DFT results

With r2SCAN+SOC, we obtain for a (110) slab of Ag2HgGeS2Se2 (Fmm2, orthorhombic) (8.6 Å thick) (remark: doubtful: it includes the strain energy of another functional's geometry) a surface energy per unit area of 0.49 J/m^2.
With LDA, we obtain for a (010) slab of TiTaAl2C4 (C2/m, monoclinic) (6.2 Å thick) (remark: doubtful: it includes the strain energy of another functional's geometry) a surface energy per unit area of 2.97 J/m^2.
Calculations on a (100) slab of BaTiRhP2 (I-4m2, tetragonal) (5.9 Å thick) with PET-MAD-S 1.6 (machine-learned potential) yield a surface energy per unit area of 1.47 J/m^2.
Calculations on a (100) slab of InAlBP3 (Pmn2_1, orthorhombic) (11.1 Å thick) with vdW-DF3-opt2 (remark: doubtful: it includes the strain energy of another functional's geometry) yield a surface energy per unit area of 0.72 J/m^2.